{"compound": "SrCu2GaS4", "space_group": "I-42m", "method": "r2SCAN meta-GGA", "net spin moment [μB/atom]": 0.00}
{"compound": "SrCoI4", "space_group": "I41/amd", "method": "r²SCAN+U+rVV10", "net spin moment [μB/atom]": 0.00}
{"compound": "BaEu6H2Si3B6O26", "space_group": "P6mm", "method": "r2SCAN meta-GGA", "net spin moment [μB/atom]": 0.82}
{"compound": "RbEuBeF6", "space_group": "P21/m", "method": "r2SCAN meta-GGA", "net spin moment [μB/atom]": 0.00}
{"compound": "ScTiRh", "space_group": "P4/nmm", "method": "r2SCAN meta-GGA", "net spin moment [μB/atom]": 0.22}
{"compound": "Ni2Ir", "space_group": "C2/m", "method": "r2SCAN meta-GGA", "net spin moment [μB/atom]": 0.76}
{"compound": "CePtGa", "space_group": "Pnma", "method": "r2SCAN meta-GGA", "net spin moment [μB/atom]": 0.35}
{"compound": "CoCu5", "space_group": "C2/m", "method": "r2SCAN meta-GGA", "net spin moment [μB/atom]": 0.00}
{"compound": "TiFeGe", "space_group": "I4/mmm", "method": "r2SCAN meta-GGA", "net spin moment [μB/atom]": 0.84}
{"compound": "Li3MnF5", "space_group": "P-1", "method": "r²SCAN+U", "net spin moment [μB/atom]": 0.00}
{"compound": "WFe2Pt", "space_group": "P4/mmm", "method": "r2SCAN meta-GGA", "net spin moment [μB/atom]": 0.00}
{"compound": "MnScBr6", "space_group": "C2/m", "method": "r²SCAN+U+rVV10", "net spin moment [μB/atom]": 0.51}